[TASK] Si on C's site near the interface of SiO2 on 4H-SiC(1-100), 1.9 Å into the 4H-SiC from interface 1, at a site bonded to 4 Si (remark: one site in one model; the same calculation in HSE06 missed its lab check): (+1/0) charge transition level above the VBM of 4H-SiC = 0.01 eV